Relaxed structures from a DFT study of Si on P's site at the P core of the 90° Shockley partial in InP (F-43m)

They can include metastable forms and reference structures, such as a clean host or a free molecule. Learned potentials proposed many of the starting structures, and made any amorphous part.

The defect in the dipole's cell (In288P287Si, net moment 1 μB), relaxed in r2SCAN:
576
Lattice="20.4103 -20.5032 0.021 22.9027 20.5032 -0.0398 0 0 16.707" pbc="T T T"
P 11.417 -10.67 0.02
P 21.138 -7.264 0.002
P 28.304 -7.267 0.003
In 8.952 -6.376 0.014
In 23.548 -6.398 0
In 30.706 -6.426 0.026
P 30.8 -3.876 0.014
P 37.687 -3.926 -0.006
P 8.854 -3.817 0.014
P 23.695 -3.837 -0.004
In 3.965 -2.982 0.003
In 18.929 -2.991 -0.002
P 19.352 -0.454 -0.007
In 8.181 0.42 0.042
P 36.865 2.923 -0.012
P 22.07 2.989 -0.011
In 17.377 3.901 -0.006
In 24.491 3.864 -0.013
P 17.439 6.442 0.004
P 24.599 6.42 -0.007
P 31.879 6.372 0.033
In 34.306 7.246 -0.009
In 19.832 7.284 -0.005
In 27.023 7.264 -0.001
P 12.649 9.794 -0.012
P 19.841 9.833 0.003
P 27.053 9.827 -0.007
In 15.044 10.632 0.033
In 22.236 10.695 -0.01
In 29.472 10.683 0.005
P 29.44 13.248 -0.017
P 22.183 13.252 -0.016
In 17.386 14.035 -0.007
In 24.586 14.104 -0.023
P 3.552 -0.44 0.055
In 31.879 3.788 0.099
P 15.004 13.172 0.089
In 14.55 0.601 0.187
In 33.195 -3.02 0.267
Si 33.956 -0.611 0.93
In 12.033 0.604 1.483
P 36.092 -0.629 1.776
P 12.749 -3.725 1.933
In 12.671 -6.309 2.031
P 30.023 -0.486 2.032
In 25.388 0.444 1.989
In 40.85 0.441 2.034
P 11.423 3.046 2.016
In 6.752 3.901 2.032
In 9.063 7.289 2.031
In 23.223 17.511 2.046
P 22.856 20.059 2.04
P 17.621 -17.511 2.084
In 20.028 -16.651 2.09
P 19.911 -14.096 2.09
P 27.083 -14.059 2.068
In 15.023 -13.275 2.095
In 22.315 -13.241 2.089
P 15.036 -10.691 2.092
P 22.285 -10.684 2.087
P 29.449 -10.677 2.078
In 31.86 -9.893 2.09
In 10.214 -9.771 2.113
In 17.461 -9.829 2.094
In 24.684 -9.82 2.088
P 31.848 -7.362 2.095
P 17.517 -7.26 2.099
P 24.721 -7.266 2.087
P 10.231 -7.182 2.101
In 19.945 -6.408 2.092
In 27.122 -6.417 2.084
P 27.229 -3.862 2.076
P 5.223 -3.818 2.103
P 20.098 -3.847 2.097
In 36.515 -3.14 2.109
In 22.525 -2.97 2.08
In 29.629 -3.025 2.082
In 7.645 -2.926 2.138
In 15.274 -2.942 2.06
P 15.879 -0.446 2.119
P 22.94 -0.429 2.057
In 4.782 0.435 2.127
In 18.264 0.433 2.102
P 4.393 2.979 2.07
P 18.502 2.985 2.083
P 25.709 2.992 2.062
In 35.515 3.7 2.077
In 28.17 3.82 2.07
In 20.9 3.856 2.082
In 13.786 3.951 2.053
P 35.506 6.309 2.065
P 21.004 6.411 2.085
P 28.243 6.391 2.08
P 13.841 6.48 2.084
In 30.677 7.24 2.129
In 16.248 7.267 2.094
In 23.406 7.28 2.083
P 16.247 9.808 2.116
P 23.436 9.84 2.081
P 30.703 9.824 2.094
In 18.636 10.667 2.092
In 25.847 10.697 2.079
P 18.584 13.216 2.091
P 25.812 13.259 2.069
In 20.968 14.089 2.074
In 28.226 14.123 2.074
P 20.838 16.644 2.054
In 34.23 -6.533 2.229
P 33.008 2.894 2.246
P 7.242 -0.383 2.252
P 34.164 -4.013 2.396
In 32.371 0.37 2.66
P 12.318 -0.428 3.874
In 37.109 0.413 3.97
In 11.633 -2.902 4.091
P 26.423 -0.438 4.139
P 39.594 -0.437 4.069
In 1.139 0.435 4.149
In 28.811 0.431 4.054
P 14.923 2.98 4.123
P 36.848 2.962 4.141
P 7.882 3.107 4.143
In 39.28 3.832 4.125
In 10.268 3.955 4.115
P 10.257 6.489 4.121
P 24.44 16.649 4.139
In 19.64 17.526 4.135
P 21.228 -17.518 4.178
In 23.623 -16.655 4.18
P 16.275 -14.108 4.177
P 23.506 -14.103 4.178
In 18.693 -13.25 4.177
In 25.899 -13.245 4.172
P 11.42 -10.683 4.193
P 18.676 -10.689 4.177
P 25.855 -10.696 4.175
In 28.252 -9.864 4.169
In 13.833 -9.776 4.17
In 21.089 -9.833 4.176
P 21.139 -7.274 4.175
P 28.251 -7.326 4.175
P 13.861 -7.188 4.151
In 30.664 -6.58 4.184
In 16.311 -6.372 4.182
In 23.545 -6.404 4.172
In 9.029 -6.251 4.192
P 30.637 -4.06 4.163
P 37.711 -3.912 4.208
P 16.429 -3.805 4.19
P 23.684 -3.848 4.168
P 9.063 -3.641 4.196
In 3.939 -2.993 4.181
In 18.899 -2.971 4.178
In 26.093 -2.986 4.161
P 3.55 -0.448 4.174
P 19.346 -0.437 4.227
In 14.716 0.415 4.202
In 21.783 0.437 4.172
P 22.083 2.987 4.164
P 29.351 2.951 4.188
In 17.315 3.838 4.164
In 24.506 3.855 4.153
P 17.409 6.392 4.181
P 24.615 6.419 4.164
P 31.873 6.362 4.245
In 34.308 7.229 4.157
In 12.655 7.298 4.171
In 19.805 7.253 4.172
In 27.036 7.278 4.164
P 12.643 9.831 4.176
P 19.828 9.807 4.176
P 27.078 9.849 4.163
In 15.055 10.614 4.215
In 22.223 10.679 4.169
In 29.5 10.73 4.172
P 22.175 13.236 4.161
P 29.507 13.314 4.156
In 17.396 14.042 4.191
In 24.575 14.093 4.155
In 31.849 3.778 4.324
P 15.032 13.146 4.269
In 8.352 0.596 4.37
In 32.931 -3.113 4.467
P 32.218 -0.631 5.145
In 10.869 0.601 5.675
P 30.144 -0.632 5.971
P 36.128 -0.497 6.125
In 40.834 0.433 6.149
In 29.582 -3.129 6.242
P 11.431 3.049 6.18
In 20.891 3.842 6.249
In 13.823 3.872 6.223
In 28.127 3.856 6.245
P 13.836 6.421 6.241
P 35.554 6.399 6.25
In 9.066 7.287 6.223
P 25.803 13.244 6.241
In 20.974 14.094 6.249
In 28.216 14.104 6.238
P 20.84 16.652 6.226
In 23.225 17.521 6.227
P 22.867 20.073 6.196
P 17.602 -17.517 6.259
In 20.016 -16.661 6.264
P 19.902 -14.103 6.269
P 27.084 -14.061 6.273
In 15.068 -13.229 6.265
In 22.308 -13.249 6.268
P 15.052 -10.66 6.255
P 22.277 -10.692 6.267
P 29.452 -10.673 6.261
In 31.856 -9.867 6.288
In 10.216 -9.775 6.279
In 17.477 -9.819 6.263
In 24.676 -9.828 6.26
P 17.529 -7.257 6.256
P 24.706 -7.276 6.264
P 31.846 -7.33 6.298
P 10.231 -7.185 6.277
In 19.953 -6.407 6.262
In 27.11 -6.448 6.265
In 12.67 -6.311 6.263
P 20.102 -3.85 6.256
P 27.186 -3.897 6.264
P 5.205 -3.844 6.26
P 12.74 -3.722 6.269
In 22.527 -2.978 6.259
In 36.505 -3.045 6.27
In 7.618 -2.938 6.262
In 15.246 -2.923 6.301
P 7.021 -0.439 6.314
P 22.932 -0.438 6.264
In 4.641 0.436 6.287
In 18.121 0.433 6.306
In 25.342 0.461 6.253
P 4.386 2.989 6.253
P 18.482 2.976 6.255
P 25.683 3.005 6.256
In 35.639 3.834 6.27
In 6.756 3.896 6.259
P 20.999 6.401 6.258
P 28.229 6.418 6.263
In 16.233 7.249 6.272
In 23.404 7.268 6.25
In 30.661 7.27 6.306
P 16.245 9.793 6.301
P 23.434 9.828 6.254
P 30.698 9.845 6.27
In 18.637 10.649 6.267
In 25.845 10.682 6.25
P 18.597 13.197 6.269
In 34.24 -6.519 6.363
P 15.654 -0.383 6.417
P 33.218 2.938 6.422
P 34.186 -3.977 6.477
In 33.837 0.453 6.813
P 10.572 -0.446 8.05
In 29.118 0.434 8.199
In 37.358 0.398 8.162
In 25.894 -13.198 8.348
In 28.279 -9.813 8.347
P 13.893 -7.234 8.328
P 37.693 -3.927 8.35
P 16.481 -3.846 8.348
In 26.101 -2.959 8.346
In 11.275 -2.923 8.263
P 19.348 -0.455 8.348
P 39.752 -0.453 8.277
P 26.626 -0.43 8.266
In 21.757 0.442 8.335
P 36.878 2.933 8.343
P 7.933 2.989 8.325
P 22.067 2.989 8.344
P 29.386 2.977 8.311
P 14.992 3.109 8.338
In 39.289 3.848 8.322
In 10.29 3.908 8.28
In 17.377 3.898 8.347
In 24.487 3.866 8.341
P 10.255 6.45 8.303
P 24.596 6.422 8.347
In 34.305 7.242 8.343
In 12.657 7.26 8.328
In 19.834 7.282 8.349
P 12.649 9.798 8.34
P 27.051 9.829 8.346
In 22.238 10.693 8.343
P 22.186 13.25 8.338
P 29.439 13.252 8.336
In 17.392 14.03 8.348
In 24.589 14.104 8.331
P 24.461 16.661 8.314
In 19.638 17.493 8.319
P 21.223 -17.519 8.354
In 23.616 -16.653 8.36
P 16.278 -14.094 8.359
P 23.512 -14.096 8.356
In 18.697 -13.24 8.359
P 11.416 -10.673 8.373
P 18.674 -10.678 8.357
P 25.875 -10.651 8.35
In 13.841 -9.808 8.351
In 21.088 -9.824 8.355
P 21.137 -7.263 8.356
P 28.306 -7.261 8.355
In 8.952 -6.375 8.367
In 16.334 -6.403 8.35
In 23.547 -6.399 8.354
In 30.708 -6.425 8.377
P 30.784 -3.862 8.365
P 8.855 -3.816 8.367
P 23.692 -3.838 8.351
In 3.967 -2.981 8.357
In 18.928 -2.992 8.352
P 3.557 -0.439 8.409
In 1.125 0.431 8.351
In 8.182 0.422 8.395
P 17.441 6.438 8.358
P 31.879 6.359 8.387
In 27.018 7.267 8.353
P 19.843 9.83 8.358
In 15.044 10.635 8.385
In 29.469 10.688 8.358
P 15.006 13.18 8.44
In 14.551 0.601 8.54
In 31.869 3.774 8.456
In 33.191 -3.082 8.639
P 33.937 -0.611 9.256
In 12.032 0.605 9.839
P 36.011 -0.628 10.095
P 12.749 -3.726 10.287
P 17.627 -17.508 10.439
In 20.034 -16.648 10.445
P 19.913 -14.094 10.444
P 27.084 -14.057 10.422
In 15.026 -13.273 10.45
In 22.317 -13.238 10.443
P 15.035 -10.69 10.446
P 22.287 -10.682 10.441
P 29.45 -10.674 10.432
In 31.861 -9.89 10.443
In 17.462 -9.829 10.448
In 24.686 -9.818 10.442
P 31.847 -7.356 10.448
P 24.723 -7.264 10.44
In 19.945 -6.408 10.446
In 27.124 -6.417 10.44
In 12.671 -6.309 10.384
P 27.23 -3.861 10.43
In 22.524 -2.97 10.436
In 15.273 -2.943 10.414
P 30.049 -0.495 10.362
P 22.937 -0.428 10.414
In 25.382 0.447 10.35
In 40.856 0.447 10.387
P 4.394 2.98 10.424
P 11.423 3.047 10.369
P 18.501 2.984 10.437
P 25.704 2.994 10.416
In 35.54 3.71 10.431
In 28.163 3.824 10.426
In 6.754 3.903 10.386
In 20.899 3.856 10.437
In 13.787 3.952 10.406
P 35.506 6.312 10.42
P 21.004 6.411 10.44
P 28.24 6.394 10.433
P 13.841 6.48 10.436
In 9.064 7.291 10.384
In 16.249 7.266 10.445
In 23.405 7.281 10.438
P 23.436 9.84 10.436
P 30.702 9.827 10.443
In 18.638 10.666 10.446
In 25.847 10.697 10.434
P 18.587 13.216 10.446
P 25.813 13.26 10.424
In 20.972 14.088 10.428
In 28.227 14.125 10.428
P 20.841 16.643 10.409
In 23.226 17.511 10.4
P 22.858 20.059 10.393
In 10.214 -9.771 10.466
P 17.517 -7.26 10.453
P 10.231 -7.181 10.454
P 5.225 -3.817 10.457
P 20.098 -3.846 10.452
In 36.514 -3.142 10.456
In 29.629 -3.035 10.452
In 7.646 -2.926 10.492
P 15.877 -0.446 10.473
In 4.787 0.437 10.482
In 18.262 0.433 10.457
In 30.673 7.245 10.476
P 16.248 9.807 10.465
In 34.229 -6.53 10.577
P 7.245 -0.383 10.605
P 33.028 2.884 10.595
P 34.164 -3.995 10.764
In 32.357 0.41 11.018
P 12.318 -0.429 12.229
In 11.633 -2.902 12.445
P 39.58 -0.438 12.404
In 28.838 0.426 12.401
In 37.088 0.413 12.359
P 21.23 -17.518 12.532
In 23.625 -16.654 12.534
P 16.275 -14.107 12.531
P 23.507 -14.102 12.532
In 18.693 -13.25 12.531
In 25.899 -13.244 12.526
P 11.42 -10.681 12.545
P 18.677 -10.688 12.53
P 25.856 -10.694 12.528
In 28.253 -9.863 12.524
In 13.833 -9.774 12.525
In 21.09 -9.832 12.53
P 21.142 -7.272 12.529
P 28.253 -7.324 12.53
P 13.861 -7.187 12.505
In 30.667 -6.581 12.545
In 16.311 -6.371 12.536
In 23.548 -6.402 12.527
In 9.029 -6.25 12.546
P 30.65 -4.06 12.523
P 16.429 -3.805 12.544
P 23.689 -3.846 12.522
P 9.063 -3.641 12.55
In 3.94 -2.993 12.535
In 18.898 -2.971 12.532
In 26.098 -2.984 12.519
P 3.553 -0.448 12.525
P 26.445 -0.437 12.486
In 1.144 0.436 12.5
In 21.782 0.438 12.529
P 14.923 2.98 12.477
P 22.082 2.988 12.519
P 29.356 2.951 12.533
P 36.85 2.963 12.499
P 7.882 3.107 12.496
In 17.315 3.839 12.518
In 39.283 3.833 12.48
In 24.504 3.857 12.509
In 10.268 3.954 12.469
P 17.408 6.393 12.534
P 24.614 6.42 12.518
P 10.257 6.489 12.475
In 34.309 7.232 12.515
In 12.655 7.297 12.523
In 19.805 7.254 12.527
In 27.036 7.279 12.519
P 12.643 9.831 12.529
P 19.828 9.808 12.53
P 27.079 9.85 12.517
In 22.223 10.679 12.524
In 29.5 10.731 12.525
P 22.175 13.236 12.516
P 29.507 13.314 12.51
In 17.394 14.049 12.541
In 24.576 14.093 12.509
P 24.441 16.649 12.493
In 19.636 17.525 12.486
P 37.703 -3.902 12.56
P 19.344 -0.436 12.582
In 14.716 0.415 12.557
P 31.873 6.369 12.584
In 15.055 10.613 12.561
P 15.032 13.145 12.611
In 8.353 0.596 12.724
In 31.85 3.791 12.673
In 32.938 -3.109 12.857
P 32.276 -0.613 13.49
In 10.868 0.6 14.029
P 30.188 -0.631 14.305
P 36.093 -0.5 14.478
In 40.832 0.432 14.492
P 11.431 3.048 14.533
P 22.866 20.073 14.54
P 17.6 -17.519 14.613
In 20.014 -16.661 14.618
P 19.901 -14.103 14.622
P 27.083 -14.063 14.627
In 15.068 -13.227 14.62
In 22.308 -13.249 14.621
P 15.053 -10.657 14.609
P 22.278 -10.691 14.621
P 29.449 -10.678 14.615
In 31.853 -9.874 14.643
In 10.217 -9.774 14.633
In 17.478 -9.817 14.617
In 24.676 -9.827 14.614
P 17.53 -7.256 14.61
P 24.71 -7.274 14.618
P 10.231 -7.184 14.631
In 19.955 -6.406 14.615
In 27.114 -6.444 14.622
In 12.671 -6.31 14.617
P 27.198 -3.892 14.617
P 5.205 -3.845 14.614
P 20.104 -3.849 14.609
P 12.74 -3.722 14.623
In 29.6 -3.128 14.609
In 22.53 -2.977 14.612
In 36.486 -3.039 14.626
In 7.617 -2.938 14.616
P 22.942 -0.437 14.614
In 4.639 0.435 14.641
In 25.356 0.459 14.602
P 4.385 2.987 14.608
P 18.482 2.977 14.609
P 25.688 3.004 14.607
In 20.891 3.843 14.604
In 35.626 3.836 14.626
In 6.755 3.894 14.613
In 13.823 3.872 14.577
In 28.133 3.852 14.599
P 13.835 6.421 14.595
P 20.999 6.402 14.612
P 28.232 6.415 14.614
P 35.556 6.403 14.604
In 9.065 7.284 14.576
In 16.232 7.252 14.625
In 23.405 7.268 14.605
P 23.434 9.828 14.609
P 30.699 9.844 14.62
In 18.634 10.652 14.619
In 25.845 10.682 14.605
P 18.593 13.2 14.619
P 25.803 13.243 14.595
In 20.97 14.095 14.601
In 28.217 14.102 14.592
P 20.836 16.652 14.577
In 23.222 17.521 14.578
P 31.844 -7.341 14.655
In 34.239 -6.537 14.713
In 15.246 -2.922 14.655
P 7.019 -0.44 14.667
In 18.12 0.434 14.661
P 33.201 2.968 14.748
In 30.663 7.269 14.656
P 16.242 9.796 14.651
P 34.186 -4.014 14.839
P 15.654 -0.382 14.772
In 33.805 0.496 15.267
P 10.571 -0.446 16.403
In 37.361 0.38 16.509
In 11.274 -2.922 16.617
P 39.764 -0.453 16.618
P 26.641 -0.43 16.613
In 29.144 0.433 16.554
In 10.29 3.906 16.634
P 21.22 -17.521 16.707
In 23.613 -16.655 16.714
P 16.277 -14.098 16.712
P 23.51 -14.098 16.709
In 18.694 -13.243 16.713
In 25.892 -13.201 16.701
P 18.674 -10.679 16.71
P 25.872 -10.654 16.704
In 13.842 -9.806 16.705
In 21.088 -9.825 16.709
In 28.276 -9.816 16.701
P 13.894 -7.233 16.682
In 16.335 -6.402 16.704
P 16.482 -3.845 16.701
In 26.106 -2.958 16.698
In 1.118 0.429 16.702
In 21.762 0.442 16.685
P 7.933 2.987 16.678
P 29.395 2.979 16.662
P 14.992 3.11 16.691
In 39.273 3.841 16.675
P 10.255 6.447 16.657
In 12.656 7.257 16.682
P 24.458 16.662 16.666
In 19.63 17.495 16.671
